Simulation summary

| formula | space group | case | method | remark | result |
|---|---|---|---|---|---|
| cubic V₃Cr | Fm3̄m | - | DFT-PBEsol | - | volume per atom 12 A^3/atom |
| SrCu2Te2 | Fmmm | - | DFT-HSE06 | - | volume per atom 25 A^3/atom |
| tetragonal YNb₂Ru₃ | P4/mmm | - | DFT-PBEsol | without LO-TO splitting | highest phonon wavenumber at q = 0 (without LO–TO splitting) 228 1/cm |
| rhombohedral MgIn₂HfO₆ | R3 | -4.5% uniaxial strain along [11-20] | SCAN | - | calculated minimum vertical band gap 3.191 eV |